Computed values

CaSrBa₂Se₃S in Pm by HSE => formation energy -2.25 eV atom⁻¹
PtPd₂CoSe₆ in R3̄ by vdW-DF-C09 => formation energy -0.20 eV atom⁻¹